First-principles data

We ran HSE06 hybrid DFT on SrMgSi (space group Pnma) (+1% uniaxial strain along [100]) and found that its theoretical smallest direct gap is 0.425 eV, its energy relative to the unstrained cell is 0.729 meV/atom and its uniaxial stress, positive in tension is 0.959 GPa.
We ran DFT-LDA on RhCo3Ni2Ga6 (space group No. 139) and found that its theoretical band gap is 0.0 eV.
When C4H4TlI3N2 (space group No. 2) is calculated with r2SCAN+D3(BJ), the energy of formation is -0.2 eV per atom.
We ran r2SCAN meta-GGA on HfWV2Si4 (space group Pmm2) and found that its volume is 15 Å³ per atom.
We ran PET-OMat-S (machine-learned potential) on In4SbAs3Ge4S4 (space group No. 160) and found that its volume is 27 Å³ per atom.
When SrAuO2 (space group No. 12) is calculated with SCAN, the theoretical band gap is 2.0 eV.
We ran DFT (PBEsol) on Ti4PbC2Se (space group No. 187) and found that its volume is 14 Å³ per atom.
We ran DFT (PBEsol) on Ag7AuIn2Sb (space group Cm) and found that its energy of formation is 0.0 eV per atom.
We ran evGW0@r2SCAN on Cd2Zn3Se3Te2 (space group No. 160) and found that its theoretical smallest direct gap is 1.092 eV.
When RhSeBr (space group No. 156) (on the lattice of RhTeBr) is calculated with r2SCAN+rVV10, the shear modulus (Hill average) is 13.26 GPa, the Young's modulus (Hill average) is 30.15 GPa, the elastic constant C11 is 88.58 GPa, the elastic constant C12 is 15.21 GPa and the elastic constant C13 is 0.84 GPa.
We ran SevenNet-l3i5 (machine-learned potential) on CoAl2TeO8 (space group Cmmm) and found that its shear modulus (Hill average) is 80.32 GPa, its Young's modulus (Hill average) is 208.3 GPa, its Poisson's ratio (Hill average) is 0.297, its longitudinal speed of sound in a polycrystal is 7.386 km/s, its transverse speed of sound in a polycrystal is 3.971 km/s and its elastic Debye temperature is 612.5 K.
We ran PET-OMAD-S (machine-learned potential) on InB3PBi3 (space group Pmm2) and found that its energy of formation is 0.5 eV per atom.